Calculated properties

[r2SCAN] T′-PdLa2O4 in I4/mmm, #139: ΔE_f = -2.79 eV atom⁻¹
[r2SCAN] orthorhombic Zn2HgAg in Cmcm, #63: ΔE_f = 0.05 eV atom⁻¹
[r2SCAN] cubic Sc3BSb in Pm-3m, #221: ΔE_f = -0.75 eV atom⁻¹
[r2SCAN+rVV10] monoclinic KB18N21 in Pm, #6: ΔE_f = -1.27 eV atom⁻¹